First-principles data

Crystal, Space group, Method, Result
orthorhombic Al2Si, Cmcm, r²SCAN, cell volume per atom 17.2 Å³/atom
orthorhombic NiPd11Tl4H3, Pmmm, r²SCAN, compression modulus 150 GPa